Calculations on a neutral copper vacancy (V(Cu)) in Cu6Pt (R-3) (28-atom cell, Cu-rich growth conditions) with MACE-MPA-0 (machine-learned potential) yield a defect formation enthalpy ΔHf of 1.09 eV.